Calculated properties

rev-vdW-DF2//r2SCAN+rVV10 run on α-cristobalite SiO2(101) at a hydroxyl coverage of 4.9 nm⁻² (one OH per silanol Si), reaction Mg-O-H* + InMe3 → Mg-O-InMe2* + CH4 (next cycle's ligand exchange; following O-H* + MgCp2 → O-Mg(C5H5)* + CpH and then O-Mg(C5H5)* + H2O → O-Mg(OH)* + CpH; the grafted Mg is bonded to two O and one OH of the surface), periodic cell with a 1.63 nm² cross section (remark: not checked against measurements; the reference surface relaxed to a lower form; the starting fragment isn't quite the equation's) finished: ΔE_ads of the pre-reaction complex (negative when bound) = -0.94 eV, ΔE_rxn (separated reactants → separated products) = -2.08 eV, reaction energy from isolated reactants to adsorbed products (before desorption) = -2.15 eV, E_des of the gas-phase product = 0.07 eV